{"formula": "Pb₅HgSe₃Te₃", "sg": "P3m1", "xc": "GFN1-xTB (tight binding)", "lowest zone-centre optic mode frequency (negative when imaginary) [cm-1]": 36.44}
{"formula": "CaTiH₄", "sg": "R3̄m", "xc": "MACE-MPA-0 (machine-learned potential)", "lowest zone-centre optic mode frequency (negative when imaginary) [cm-1]": 145.7}
{"formula": "SrCaHf₂O₆", "sg": "P4/mmm", "xc": "MACE-MPA-0 (machine-learned potential)", "lowest zone-centre optic mode frequency (negative when imaginary) [cm-1]": -134.6}
{"formula": "Co₃Pt₃Cu", "sg": "Cm", "xc": "PET-OMat-S (machine-learned potential)", "lowest zone-centre optic mode frequency (negative when imaginary) [cm-1]": 76.14}
{"formula": "Ni₃In₂Sn₃", "sg": "R3̄m", "xc": "hybrid DFT (HSE06)", "lowest zone-centre optic mode frequency (negative when imaginary) [cm-1]": -92.52}
{"formula": "Zr₂CuGa₃", "sg": "R3̄m", "xc": "PET-OMat-S (machine-learned potential)", "lowest zone-centre optic mode frequency (negative when imaginary) [cm-1]": 85.59}
{"formula": "NbSbTe", "sg": "P4/nmm", "xc": "DFT-PBEsol", "lowest zone-centre optic mode frequency (negative when imaginary) [cm-1]": 47.88}
{"formula": "Mn₂Co₃Ge", "sg": "P3̄m1", "xc": "MACE-MPA-0 (machine-learned potential)", "lowest zone-centre optic mode frequency (negative when imaginary) [cm-1]": 136.3}
{"formula": "CaMgZr₂O₆", "sg": "Pmn2₁", "xc": "MACE-MPA-0 (machine-learned potential)", "lowest zone-centre optic mode frequency (negative when imaginary) [cm-1]": -108.6}
{"formula": "CuMnZrS₄", "sg": "Imma", "xc": "PET-OMat-S (machine-learned potential)", "lowest zone-centre optic mode frequency (negative when imaginary) [cm-1]": 50.06}
{"formula": "Ti₂SbBi", "sg": "R3̄m", "xc": "PET-OMat-S (machine-learned potential)", "lowest zone-centre optic mode frequency (negative when imaginary) [cm-1]": 109.1}
{"formula": "B₅PAs₂Sb₂", "sg": "I4̄m2", "xc": "PET-OMAD-S+D3(BJ) (machine-learned potential)", "lowest zone-centre optic mode frequency (negative when imaginary) [cm-1]": 93.33}